Computed values

At the DD-PBE0 on HSE06 geometries level, a Ta-on-Hf substitution next to a N-on-O substitution in HfZrO4 (hafnium zirconate) in #7 (polar orthorhombic phase, Hf and Zr in alternate (001) planes, charge +1, spin 1/2, on the O site with 2 Hf and 1 Zr at a mean 2.11 Å, about C1 symmetry, nucleus: Zr with 6 O at 2.03 to 2.26 Å and 1 N at 2.28 Å, 2.28 Å from the atom with the most spin) (remark: this charge is never the stable one) shows an atomic spin population (Voronoi partitioning) of -0.007 electrons.